r²SCAN+rVV10 gives the reaction O-H* + Si2H6 → O-SiH3* + SiH4 (first ligand exchange) on alpha-cristobalite SiO2 (101) surface, single silanol coverage 4.9 /nm² (1.63 nm² slab cell) (remark: this method missed its lab check on barriers; a lower path may exist) an activation barrier (from the adsorbed state) of 1.73 eV, a transition-state energy (relative to the separated reactants) of 1.39 eV, a reverse barrier (from the adsorbed products) of 2.63 eV and an overall barrier (largest rise from any state to a later one, desorption included) of 1.73 eV.
r²SCAN with semicore states gives an O atom (bonded to 4 In at 2.14 to 2.28 Å) (the 3rd highest in coupling of 3 such) in In-Zn-O in the amorphous phase (In:Zn at. ratio 2:1) (quenched, defect-free, sample ID 1) (remark: such values missed their lab check; a learned potential made the glass) a quadrupole coupling C_Q of ¹⁷O of -1.92 MHz.